DFT results

[DFT-PBEsol] Nb2CN [P3m1], neutral antisite nitrogen on the carbon sublattice, pure-element reservoirs, 36-atom supercell: defect formation energy = -2.14 eV
[MACE-MPA-0 (machine-learned potential)] TiNbRu2 [Fm-3m], neutral antisite titanium on the niobium sublattice, pure-element reservoirs, 32-atom supercell: defect formation energy = -1.26 eV
[LAK] NASICON-type PbTi4P6O24, neutral titanium-site vacancy (site 2 of 2), pure-element reservoirs, 35-atom supercell (remark: doubtful: it includes the strain energy of another functional's geometry): defect formation energy = 18.44 eV
[DFT-PBE] Si2GeSn [P3m1], neutral antisite silicon on the tin sublattice, pure-element reservoirs, 36-atom supercell: defect formation energy = -0.33 eV
[DFT-PBE] Li2SrHfGe2 [P-62m], neutral Sr vacancy, 36-atom cell, from the pure elements (remark: doubtful): defect formation energy = 2.17 eV
[MACE-MPA-0 (machine-learned potential)] Ta2NbVN4 [Cm], neutral antisite vanadium on the tantalum sublattice (site 1 of 2), pure-element reservoirs, 24-atom supercell: defect formation energy = 0.54 eV
[DFT (LDA)] Al [Fm-3m], neutral carbon in an interstitial position, pure-element reservoirs, 36-atom supercell (remark: doubtful: it includes the strain energy of another functional's geometry): defect formation energy = 1.35 eV
[PET-OMAD-S (machine-learned potential)] SnGe4SiN8 [Pm], neutral hydrogen in an interstitial position, pure-element reservoirs, 28-atom supercell: defect formation energy = -0.10 eV
[DFT-PBE] Hf2N2S [Immm], neutral sulfur-site vacancy, pure-element reservoirs, 25-atom supercell (remark: doubtful: it includes the strain energy of another functional's geometry): defect formation energy = 4.29 eV
[DFT (LDA)] Pt4GeSi3 [Pmn21], neutral Ge vacancy, 32-atom cell, from the pure elements (remark: doubtful: it includes the strain energy of another functional's geometry): defect formation energy = 1.01 eV
[DFT (LDA)] As [Cmce], neutral native arsenic interstitial, pure-element reservoirs, 24-atom supercell (remark: doubtful: it includes the strain energy of another functional's geometry): defect formation energy = 1.93 eV
[r2SCAN+D3(BJ)] InGaAl4N6 [Cm], neutral Ga interstitial, 24-atom cell, from the pure elements (remark: doubtful: it includes the strain energy of another functional's geometry): defect formation energy = 8.32 eV
[DFT-r2SCAN] TaNbC [P3m1], neutral native tantalum interstitial, pure-element reservoirs, 27-atom supercell: defect formation energy = 8.53 eV
[AM05] La2NiZnO6 [R-3], neutral Ni-on-Zn antisite, 40-atom cell, from the pure elements (remark: doubtful: it includes the strain energy of another functional's geometry): defect formation energy = 1.02 eV
[DFT-PBE] Ti3TaAl8 [Cm], neutral nitrogen in an interstitial position, pure-element reservoirs, 24-atom supercell (remark: doubtful: it includes the strain energy of another functional's geometry): defect formation energy = -0.93 eV
[DFT-r2SCAN] Zr3Hf3N8 [Imm2], neutral native hafnium interstitial, pure-element reservoirs, 28-atom supercell: defect formation energy = 1.31 eV
[DFT-PBE] WMoO6 [P4mm], neutral O vacancy (next to 1 W), 32-atom cell, from the pure elements: defect formation energy = 3.18 eV
[rev-vdW-DF2] paraelectric SbSI, neutral sulfur-site vacancy, pure-element reservoirs, 24-atom supercell: defect formation energy = 1.58 eV
[PW91] ZrTiSi4 [Amm2], neutral silicon-site vacancy (site 1 of 4), pure-element reservoirs, 30-atom supercell (remark: doubtful: it includes the strain energy of another functional's geometry): defect formation energy = 0.99 eV
[SevenNet-0 (machine-learned potential)] Nb [Im-3m], neutral Nb vacancy, 32-atom cell, from the pure elements: defect formation energy = 2.82 eV; vs expt.: Nb (Im-3m): vacancy formation energy = 2.6 eV (monovacancy formation enthalpy, positron annihilation)
[DFT-PBEsol] Sr2ZrRuO6 [I4/m], neutral oxygen-site vacancy (6-fold site), pure-element reservoirs, 30-atom supercell: defect formation energy = 4.96 eV
[PET-OMat-S (machine-learned potential)] TaWMo2P4 [Amm2], neutral molybdenum-site vacancy (site 1 of 2), pure-element reservoirs, 24-atom supercell: defect formation energy = 2.34 eV
[DFT-r2SCAN] NaMnO2 [P2/c], neutral manganese-site vacancy, pure-element reservoirs, 32-atom supercell (remark: doubtful: it includes the strain energy of another functional's geometry): defect formation energy = 5.77 eV
[MACE-MPA-0 (machine-learned potential)] MgZnO2 [P-4m2], neutral magnesium-site vacancy, pure-element reservoirs, 32-atom supercell: defect formation energy = 6.81 eV